Simulation summary

With r2SCAN, we obtain for a-SiBOxNy (Si:B = 63:37, O:N = 55:45) (remark: a learned potential made the glass) a static relative permittivity of 4.82.
With r2SCAN, we obtain for a-Sn0.46Zn0.29Mg0.25O1.46 (remark: a learned potential made the glass) a static relative permittivity of 13.8.
Calculations on amorphous Zr76Hf14Ta10 oxide with r2SCAN (remark: a learned potential made the glass) yield a static relative permittivity of 22.0.
Calculations on a-Al0.57La0.36Hf0.07O1.535 with r2SCAN (remark: a learned potential made the glass) yield a static relative permittivity of 15.0.
With r2SCAN, we obtain for a-Si-H-N (29 at.% H and 15 at.% N, balance Si, density 2.368 g/cm³) (remark: a learned potential made the glass) a static relative permittivity of 12.1.
Calculations on a-In0.82Zn0.18O1.41 with r2SCAN (remark: a learned potential made the glass) yield a static relative permittivity of 15.9.
Calculations on a-Zr0.58La0.42O1.79 with r2SCAN (remark: a learned potential made the glass) yield a static relative permittivity of 24.4.
Calculations on amorphous Si71Ca29 oxynitride with 66% N with r2SCAN (remark: a learned potential made the glass) yield a static relative permittivity of 10.3.
Calculations on a-In0.56Zn0.34Ge0.1O1.38 with r2SCAN (remark: a learned potential made the glass) yield a static relative permittivity of 14.2.
Calculations on amorphous Sn65In19Si16 oxide with r2SCAN (remark: a learned potential made the glass) yield a static relative permittivity of 12.8.
With r2SCAN, we obtain for a-In0.56Sn0.37Ge0.07O1.72 (remark: a learned potential made the glass) a static relative permittivity of 14.8.
Calculations on a-Si0.75Ge0.25O2 with r2SCAN (remark: a learned potential made the glass) yield a static relative permittivity of 4.10.
With r2SCAN, we obtain for a-Al0.35Si0.35B0.18Mg0.12O1.615 (remark: a learned potential made the glass) a static relative permittivity of 5.84.
Calculations on a-Ga0.06Ge0.37As0.26S0.31 with r2SCAN (remark: a learned potential made the glass) yield a static relative permittivity of 16.7.
Calculations on amorphous Al38In26Sn24Zn12 oxide with r2SCAN (remark: a learned potential made the glass) yield a static relative permittivity of 13.1.
With r2SCAN, we obtain for a-Hf0.79Y0.21O1.895 (remark: a learned potential made the glass) a static relative permittivity of 19.4.
With r2SCAN, we obtain for amorphous Hf85Al15 oxide (remark: a learned potential made the glass) a static relative permittivity of 16.8.
Calculations on a-Si0.55B0.26Al0.19O1.775 with r2SCAN (remark: a learned potential made the glass) yield a static relative permittivity of 4.09.
Calculations on a-La0.53Al0.41Zr0.06O1.53 with r2SCAN (remark: a learned potential made the glass) yield a static relative permittivity of 20.7.
With r2SCAN, we obtain for a-Y0.36Zr0.35La0.29O1.675 (remark: a learned potential made the glass) a static relative permittivity of 22.0.
With r2SCAN, we obtain for a-Hf0.69Sc0.31O1.845 (remark: a learned potential made the glass) a static relative permittivity of 20.6.
Calculations on a-Hf0.68Al0.17Y0.15O1.84 with r2SCAN (remark: a learned potential made the glass) yield a static relative permittivity of 16.8.
Calculations on a-Si-H (49 at.% H, balance Si, density 1.720 g/cm³) with r2SCAN (remark: a learned potential made the glass) yield a static relative permittivity of 8.22.
With r2SCAN, we obtain for a-In0.48Sn0.26Ga0.13Zn0.13O1.565 (remark: a learned potential made the glass) a static relative permittivity of 14.7.